We ran the study of a defect (r²SCAN, against HSE06's band edges) on a substitutional Ga impurity at the Si site in 6H-SiC and found that its energy of formation of the defect with the Fermi energy at the gap centre, in the growth limit that favours it is 1.31 eV.
We ran the study of a defect (r²SCAN+rVV10, against HSE06's band edges) on Sn on Se's site in HgZn2Se3 in Cc and found that its energy of formation of the defect with the Fermi energy at the gap centre, in the growth limit that favours it is 1.84 eV and its formation energy of the defect on its preferred site (Fermi level at midgap, most favourable chemical potentials) is 1.84 eV.
We ran the study of a defect (r²SCAN, against HSE06's band edges) on a substitutional Pb impurity at the Se site in Bi4O4Se3 in Amm2 and found that its energy of formation of the defect with the Fermi energy at the gap centre, in the growth limit that favours it is 2.90 eV and its formation energy of the defect on its preferred site (Fermi level at midgap, most favourable chemical potentials) is 2.74 eV.
When a substitutional Na impurity at the Zn site in ZnBe2Se3 in Cc is calculated with the study of a defect (r²SCAN, against HSE06's band edges, with one trapped carrier's self-interaction removed), the energy of formation of the defect with the Fermi energy at the gap centre, in the growth limit that favours it is 0.46 eV.
When interstitial Ag in Ag2SnTe2S in Cmc21 is calculated with the study of a defect (r²SCAN+rVV10, against HSE06's band edges), the energy of formation of the defect with the Fermi energy at the gap centre, in the growth limit that favours it is 0.33 eV and the interstitial E_f at E_F = E_g/2 (elemental chemical potential) is 0.21 eV.
When Se at an interstitial site in HfTiO4 in P-1 is calculated with the study of a defect (r²SCAN, against HSE06's band edges), the energy of formation of the defect with the Fermi energy at the gap centre, in the growth limit that favours it is 5.39 eV and the interstitial E_f at E_F = E_g/2 (elemental chemical potential) is 5.39 eV.
We ran the study of a defect (r²SCAN, against HSE06's band edges) on interstitial Li in Pb3TiO5 in P21 and found that its energy of formation of the defect with the Fermi energy at the gap centre, in the growth limit that favours it is 0.96 eV and its interstitial E_f at E_F = E_g/2 (elemental chemical potential) is -1.29 eV.
When H at an interstitial site in ZrSe2 in P-3m1 is calculated with the study of a defect (r²SCAN+rVV10, against HSE06's band edges), the energy of formation of the defect with the Fermi energy at the gap centre, in the growth limit that favours it is 1.28 eV.